DFT results

PET-OMAD-S (machine-learned potential) predicts that Sc5Ge3 (P63/mcm) (-3% biaxial strain in the (0001) plane) has an E_strain of 26.11 meV per atom and an average in-plane normal stress (+ tensile, − compressive) of -7.593 GPa. N12 gives Pb₅SnS₃Te₃ (Cm) a computed band gap of 0.39 eV. GFN1-xTB (tight binding) predicts that Ga6AsP5 (C222) (+0.8% uniaxial strain along [010]) has an average volume per atom of 22.8 Å^3/atom. HSE06 hybrid DFT gives Pb2ZrO4 (I4/mmm) (on the lattice of Ba2ZrO4) an avg. NN distance r_NN of 2.225 Å and a Pb-site bond length averaged over the 9 nearest neighbours of 2.897 Å.